Simulation summary

## reduced-density amorphous InGaZnO4 (ρ = 5.24 g cm⁻³), O atom (bonded to 1 In, 1 Ga and 2 Zn at 1.89 to 2.21 Å), quenched, defect-free, sample ID 7
DFT-r2SCAN results
remark: such values missed their lab check; a learned potential made the glass
C_Q(¹⁷O): 1.67 MHz
EFG tensor asymmetry: 0.73